Compound, Case, Theory, Remark, net Ir GPC at 300 °C [atoms/nm²]
thermal ALD of Ir on Ir(111) using Ir(Me-amd)(CO)2 and Si2H6, "doses: 10 Pa for 2 s then 100 Pa for 10 s, with 5 s purges, Me-amd: N,N'-dimethylacetamidinate", a mean-field microkinetic model on RPBE//rev-vdW-DF2 (worse than guessing on published processes), "this model missed its lab check; the model has no sink for the precursor's carbon, so any that stays limits growth; no growth of Ir, with solid Ir3Si4 favoured; that may be false, as this functional puts deposition too far uphill; not yet steady", 0.14